Calculations on InB5N4P2 (space group Amm2) with GFN1-xTB (tight binding) yield a volume per atom of 13.6 Å³/atom.
Calculations on W2TiRuO8 (space group Pm) ((001)-plane biaxial strain: +1%) with PBE yield a first-shell W bond distance (max.) of 2.084 angstrom and a perpendicular strain ε_⊥ along the (001) normal of -1.183 %.
With LDA, we obtain for a sheet of InGaSSe a hole effective mass m_h* harmonically averaged over directions of 0.269 m₀.
Calculations on ZrSi2O6 (space group C2) (+2% uniaxial strain along [100]) with PBE yield a hole effective mass m_h* harmonically averaged over directions of 2.914 m₀, an elastic strain energy of 1.388 meV atom⁻¹ and a uniaxial stress (+ tensile, − compressive) of 1.507 GPa.